First-principles data

An O atom (bonded to 1 In and 2 Ga; 3.55 Å from the defect) at interstitial H (charge -1; as a hydroxyl; nearest metals Ga at 2.3 Å, Ga at 2.4 Å, In at 2.7 Å, In at 2.8 Å and In at 3.0 Å) in amorphous In-Ga-Zn oxide (In:Ga:Zn = 2:3:1) was studied in DFT (r2SCAN) (remark: not checked against measurements; a learned potential made the glass; metals trap two of the electrons, and in HSE06 such forms are almost never as stable as charge +1; includes a lasting rearrangement of the glass; without the cell's charged background, about 0.2 eV higher per unit of positive charge; with the core hole its sign may differ), where its initial-state O 1s binding-energy shift (relative to its element's mean in the defect-free film) equals -0.69 eV and its initial-state O 1s binding-energy shift (relative to the same atom without the defect) equals -0.08 eV. C trapped at a vacancy of W in WN [Pm-3m] (C next to 5 W, including the vacancy's formation, C taken from diamond, removed W referred to the pure element) was studied in RPBE on rescaled r2SCAN geometries (remark: not checked against measurements), where its solution energy (without zero-point energy) equals 2.94 eV.